Computed values

formula, symmetry, system, theory, remark, result
LaY5Al2O12, Cm, +2.25% shear strain between [001] and [010], PBEsol, doubtful, hole eff. mass (directional harmonic avg.) 1.953 m₀
ordered Ga0.75Al0.25N, R-3m, under biaxial strain of +0.75% in the (0001) plane, PBE, doubtful, hole eff. mass (directional harmonic avg.) 0.718 m₀
ordered Sn0.1Si0.4Ge0.5, Imm2, -, r2SCAN, -, hole eff. mass (directional harmonic avg.) 0.147 m₀
HfZr3S8, P-43m, -, PBEsol, doubtful, hole eff. mass (directional harmonic avg.) 0.676 m₀
ordered Ba0.5Ca0.5ZrO3, I-42m, in the BaSrZr2O6 lattice, LDA, doubtful, hole eff. mass (directional harmonic avg.) 1.385 m₀
NbBiC2, R3m, -, LDA, -, hole eff. mass (directional harmonic avg.) 0.628 m₀
ordered TiPtGe0.5Si0.5, P-4m2, -, PW91, -, hole eff. mass (directional harmonic avg.) 0.712 m₀; shear modulus (VRH average) 62.33 GPa; VRH Young's modulus 166.4 GPa; elastic stiffness constant C11 262.8 GPa; elastic stiffness constant C12 98.57 GPa
InGa2P3, Imm2, -, PBE, -, hole eff. mass (directional harmonic avg.) 0.178 m₀